First-principles data

| crystal | symmetry | case | theory | remark | result |
|---|---|---|---|---|---|
| C12H14O16Zn3 | P-1 | (001) surface, ending in HO over O, from the bulk band edges | r2SCAN+rVV10 | - | E_vac − E_CBM 1.9 eV |
| α-Al2O3 | R-3c | Ca on Al's site next to Y on Al's site | HSE06 hybrid DFT | - | complex binding energy (> 0 is attractive) for p-type limit, EF = Ev -0.19 eV; complex binding energy (> 0 is attractive) for EF = Ev + Eg/2 0.07 eV; complex binding energy (> 0 is attractive) for n-type limit, EF = Ec 0.07 eV; complex binding energy (> 0 is attractive) for neutral pair from neutral constituents 0.26 eV |
| Ba2Ga6O11 | Pnnm | K_Ba, Wyckoff position 4g (0.03, 0.15, 0), chemical potential limit giving the lowest defect formation energy | r2SCAN with HSE06 band edges | further charges may be stable | formation energy for EF in the middle of the band gap 0.21 eV |
| AgCuPSe4 | I-4 | (001) surface, ending in half a plane of AgCu over 2 Se | r2SCAN+rVV10 | - | work function φ 5.7 eV |